DFT results

| Compound | System | Theory | Remark | Result |
|---|---|---|---|---|
| α-cristobalite SiO2(101) with a single-silanol density of 4.9 nm⁻² | reaction O-H* + ZrCp(NMe2)3 → O-Zr(NMe2)3* + CpH (first ligand exchange), 1.63 nm² supercell | HSE06-D3(BJ)//r²SCAN+rVV10 | r2SCAN+rVV10 missed its lab check on barriers; a barrierless path may exist; a higher saddle may lie on the way; other bonds change too | activation barrier for the reverse reaction, starting from the adsorbed products 1.36 eV |
| otherwise H-covered GaN(0001) | reaction SiH4(g) + NH2* → NH(SiH3)* + H2(g) (exchange with a surface group; the two bonds swap partners) at a surface Ga atom, H on three top atoms in four, a neighbouring Ga bears H, 1.05 nm² cell | HSE06-D3(BJ)//r²SCAN+rVV10 | not checked against measurements; a higher saddle may lie on the way; the saddle covers only a later part of the step; the saddle covers only part of the step; the surface rearranged as it relaxed | Ea,rev (from adsorbed products) 0.39 eV |
| SiO2 on fully strained Si0.5Ge0.5(001) (a∥ = a_Si) | Si dangling bond (backed by two Si and one Ge, a centre of the Pb family) near the interface, 0.9 Å into the Si0.5Ge0.5 from interface 1, total charge 0, reaction: Si• + HCl → Si-Cl + H | hybrid DFT (HSE06) | one path at one site in one model; a route with other bond changes is lower; the released atom ends up bonded, not free; the products have a lower arrangement; not checked against measurements | activation energy of the reverse reaction 0.99 eV |
| H-Ge(111) surface with each top Ge atom singly terminated | etch step (*Ge)SiBr3 + HF(g) + H2O(g) → *GeH + H2O(g) + SiBr3F(g) (HF breaking the last Si-Ge back bond, with H2O as the proton's relay), 1.25 nm² surface cell | r²SCAN+rVV10 | this method missed its lab check on barriers; a higher saddle may lie on the way; the saddle covers only a later part of the step; the saddle covers only part of the step | Ea,rev (from adsorbed products) 2.00 eV |
| a Si dangling bond (backed by three Si) near the interface of Al2O3 on Si(001) | 0.5 Å into the Si from interface 2, the lower (001) face of Si against Al2O3, total charge 0, reaction: among the atoms of Si-Cl + H2O, a step that breaks Si-Cl, Al-O and O-H and forms Si-O, Al-Cl and O-H | hybrid DFT (HSE06) | one path at one site in one model; a more direct path may be much lower; more than one step, with one saddle converged; the products have a lower arrangement; not checked against measurements | activation energy of the reverse reaction 1.04 eV |
| β-Si3N4(0001) (NH2: 6.0 nm⁻², NH: 6.0 nm⁻²) | etch step (*N)2(*NH)Sn(NH2) + HCl(g) → (*N)2(*NH)SnCl + NH3(g) (HCl replacing NH2; Sn in place of the reacting Si atom), 1.50 nm² surface cell | HSE06-D3(BJ)//r²SCAN+rVV10 | r2SCAN+rVV10 missed its lab check on barriers; a higher saddle may lie on the way; the saddle covers only a later part of the step; the saddle covers only part of the step | Ea,rev (from adsorbed products) 0.28 eV |
| H/Si(100)-(2×1) with H-Si-Si-H dimers | etch step (*Si)SiI3 → *SiI + SiI2(g) (SiI2 leaving; once the site has reacted with 2 HI), 1.18 nm² surface cell | RPBE//r²SCAN+rVV10 | r2SCAN+rVV10 missed its lab check on barriers; may include the relief of strain in an etched pit | Ea,rev (from adsorbed products) 0.74 eV |
| m-HfO2(-111) chlorinated to 9.2 Cl per nm² | ligand transfer Cl* + Sn(acac)2 → acac* + SnCl(acac), which hands acac to a top Hf atom (originally bonded to 4 O and 3 Cl), 1.31 nm² surface cell | RPBE//r²SCAN+rVV10 | r2SCAN+rVV10 missed its lab check on barriers; a far lower form of the product probably exists; a lower path may exist; includes the strain of a crowded layer; the saddle may be that of another motion | reverse reaction barrier with an intermediate as the initial state 2.29 eV |